First-principles data

With r2SCAN+rVV10, we obtain for bis(cyclopentadienyl)ruthenium adsorbed on a full inhibitor layer of pyridine (bound by pyridine → C5H4N* + ½ H2; 4.7 per nm²), less one molecule per cell, on bare Cu(111) (1.48 nm² cell) a closest C···H contact, C of the molecule to H of an inhibitor of 2.44 Å, a precursor Ru height relative to the top of the undisturbed layer (highest heavy atom) of 1.3 Å and a Q$_{Bader}$(adsorbate) of -0.02 e. Calculations on an MFM capacitor at 0 V (ferroelectric: tetragonal P4mm PbTiO$_{3}$ (001), both electrodes: Al (001)) (17 cation planes thick, ending in PbO, fcc Al strained to fit the film, abrupt single-domain model, at the interface that the polarization points away from) with r2SCAN+rVV10 (remark: not checked against measurements) yield an interplanar distance from the film's interfacial cation layer to the nearest electrode plane of 2.73 Å, an intralayer buckling of the electrode's 1st layer of 0.74 Å, a Q$_{Bader}$/A of the electrode's nearer half of 4.95 e/nm², a mean QTAIM charge of the outermost O atoms in the film of -1.49 e and a maximum O–cation rumpling at the film's termination (positive for O outward) of 0.62 Å. Calculations on the gas-phase dissociative electron attachment e⁻ + ZnMe(NHtBu) → ZnMe⁻ + NHtBu with PBE0-D3(BJ)//ωB97X-D3(BJ) (remark: not checked against measurements) yield a thermochemical threshold E$_{th}$(0 K) of 2.46 eV. Calculations on a free-standing (001) slab of polar orthorhombic (Pca21) HfO$_{2}$ with 3 cation layers (polar axis along c, clean surfaces) with LDA on r2SCAN+rVV10 geometries (remark: not checked against measurements; includes the effect of the field from its faces' net charge; it may have no barrier to the lower form; only metastable) yield a slab energy in excess of the bulk crystal divided by the total area of both surfaces of 2.551 J/m² and an energy difference E − E$_{m}$ (m: bulk monoclinic P21/c phase) of 1439.0 meV per cation. Calculations on scission of SiClI* into SiI* and Cl* on the (011) face of IrSi terminated by Si (axes b < a < c) with rev-vdW-DF2 yield a Cl-Si separation at the saddle point for the dissociating bond of 3.60 Å, a TS imaginary mode frequency with a frozen slab (absolute value) of 121 1/cm, a Bader charge on the adsorbate in the transition state (net) of 0.20 e and an E$_{ZPE}$(TS) − E$_{ZPE}$(IS) of -0.01 eV. With HSE06//r2SCAN+rVV10, we obtain for the removal of one surface atom as SiH2(g) on Si(100)-(2×1):H (one H on each dimer atom) after adsorbing 1.7 HCl per nm² (1.18 nm² surface cell) (remark: not checked against measurements; a rebuilt layer, which a real surface needn't reach; an upper bound) a lowest-energy removal cost among the sites examined, any ligands taken off the surface of 4.57 eV. With optB88-vdW//rev-vdW-DF2, we obtain for the reaction 2 Co(EtCp)2(g) + 9 Al(CH3)3(g) + 47/2 H2(g) → Co2Al9(s) + 14 C2H4(g) + 27 CH4(g) (remark: this method missed its lab check, putting depositions too far uphill) an electronic energy of reaction of -16.82 eV, a Gibbs free energy change at 200 °C for gaseous reactants and products each at 1 bar of -16.75 eV, a Gibbs free energy change at 300 °C for gaseous reactants and products each at 1 bar of -17.41 eV and a Gibbs free energy change at 400 °C for gaseous reactants and products each at 1 bar of -17.94 eV. With transition-state theory on r2SCAN+rVV10, we obtain for WCl5 adsorbed on a full inhibitor layer of bis(dimethylamino)dimethylsilane (bound by SiMe2(NMe2)2 + H* → SiC4H12N* + C2H7N; 2.1 per nm²) on amorphous SiO$_{2}$ surface with an OH density of 4.1 nm⁻² (1.45 nm² supercell) (remark: not checked against measurements; one patch of a glass that a learned potential made; the slab has a lower form; with estimated vibrations) an Arrhenius activation energy of molecular desorption at 400 °C of 0.99 eV, a log10(ν$_{des}$ / s⁻¹) for desorption of the intact molecule at 400 °C of 17.1, a 250 °C rate constant for desorption as the intact molecule, as log10(k/s⁻¹) of 7.5, a 400 °C rate constant for desorption as the intact molecule, as log10(k/s⁻¹) of 9.7 and a 550 °C rate constant for desorption as the intact molecule, as log10(k/s⁻¹) of 11.0. With LAK on r2SCAN geometries, we obtain for an O atom (bonded to 3 In and 1 Zn; 3.06 Å from the defect) at interstitial H (charge -1; as a hydroxyl; nearest metals Zn at 2.4 Å, Zn at 2.5 Å, In at 2.7 Å, In at 2.7 Å and In at 3.5 Å) in a-InZnO (In:Zn = 5:1) (remark: such values missed their lab check; a learned potential made the glass; it may ionize in a larger cell; metals trap two of the electrons, and in HSE06 such forms are almost never as stable as charge +1; includes a lasting rearrangement of the glass; the sign means little, as η is near 1) a ¹⁷O quadrupole coupling constant (C_Q) of -2.85 MHz. Calculations on the reaction CH2CH* → CH2* + CH* on Al/Ir-terminated IrAl(110) with r2SCAN+rVV10//rev-vdW-DF2 (remark: the same calculation in rev-vdW-DF2 missed its lab check) yield a forward barrier E$_{a}$,fwd, referenced to the adsorbed reactant of 1.49 eV. Calculations on an aluminum self-interstitial (Al$_{\mathrm{i}}$) in Al$_{3}$Sc in Pm-3m with PBEsol + transition-state theory with r2SCAN vibrations (remark: the same calculation in r2SCAN missed its lab check on diffusion in compounds; the barrier is too low for transition-state theory; no saddle was resolved above the path's highest minimum; the saddle point is unconfirmed) yield a lg D of the migrating defect, D in cm² s⁻¹, 300 °C of -4.2. Calculations on F on O's site in amorphous In-Zn oxide (In:Zn = 2:1) (mean over 6 sites with 3 In around the defect's anion, Fermi level at the conduction band minimum, against ½F2 and ½O2) with HSE06 (remark: a learned potential made the glass; not checked against measurements; some sites trap no further electrons) yield a defect formation energy, q = +1 of -1.80 eV. Calculations on an O atom (bonded to 4 Zn; 4.00 Å from the defect) at interstitial H (charge +1; as a hydroxyl; nearest metals Zn at 2.4 Å, Zn at 2.5 Å, Zn at 2.6 Å, In at 2.7 Å and Zn at 2.8 Å) in a-InZnO (In:Zn = 1:3) with r²SCAN (remark: not checked against measurements; a learned potential made the glass; includes a lasting rearrangement of the glass; without the cell's charged background, about 0.2 eV higher per unit of positive charge; with the core hole its sign may differ) yield an initial-state chemical shift of the O 1s binding energy from its mean in the defect-free film of -0.31 eV and an O 1s binding energy shift in the initial-state approximation, relative to the same atom without the defect of 0.05 eV. With r2SCAN on HSE06 geometries, we obtain for zirconium-site lanthanum (La$_{\mathrm{Zr}}$) in ordered Hf$_{0.5}$Zr$_{0.5}$O$_{2}$ in Pc (polar orthorhombic phase, Hf and Zr in alternate (001) planes, charge +1, spin 1, about C1 symmetry, nucleus: O with 1 O at 2.08 Å, 1 Hf at 2.09 Å, 1 Zr at 2.13 Å and 1 La at 2.31 Å, 5.24 Å from the atom with the most spin) (remark: a lower, rearranged state exists; the defect's images may have set the spin's place; in a test radical the isotropic part was over 25% off the all-electron value) a ¹⁷O hyperfine coupling (A$_{xx}$ + A$_{yy}$ + A$_{zz}$)/3 of -41.3 MHz and an anisotropic part b of the ¹⁷O hyperfine interaction (A∥ = a$_{iso}$ + 2b) of -41.0 MHz. Calculations on a Mo atom (in ClMoO2; bonded to 2 O and Cl, and to 3 O of the surface) of the adsorbed product of the step O-H* + MoO2Cl2 → O-MoO2Cl* + HCl on OH/4H-SiC(0001) (1 OH on every top-layer Si) (at a coverage of 1.02/nm²) with PBEsol ΔSCF on r2SCAN+rVV10 geometries (remark: its lab check passed, but had no case like this; an idealized termination; its calibration, in a metal, may not carry over; the product may have lower forms; less sure, as electrons probably drifted into a level that the hole pulls down; functionals disagree widely; less sure for a transition metal in a compound) yield a BE(Mo 3d5/2) relative to E$_{vac}$ of the surface prior to adsorption (single-line experimental calibration) of 236.52 eV. Calculations on an O atom (bonded to 1 In, 1 Ga and 2 Zn; 3.68 Å from the defect) at interstitial H (charge +1; as a hydroxyl; nearest metals Zn at 2.2 Å, Zn at 2.4 Å, Zn at 2.7 Å, In at 2.7 Å and In at 2.9 Å) in InGaZnO$_{4}$ (amorphous) with HSE06 on r2SCAN geometries (remark: such values missed their lab check; a learned potential made the glass) yield a ¹⁷O quadrupole coupling constant (C_Q) of 1.26 MHz.